crystal	system	method	distance between the Ga and F atoms that become bonded in the reaction [Å]	Ga-F Mayer bond order (bond formed by the reaction)
intermediate complex in the ligand exchange IrF6 + Ga(CH3)3 → Ir(CH3)F5 + Ga(CH3)2F in the gas phase	multiplicity 4, sole reacting bonds old Ir-F and new Ga-F	ωB97X-D3(BJ)	2.04	0.36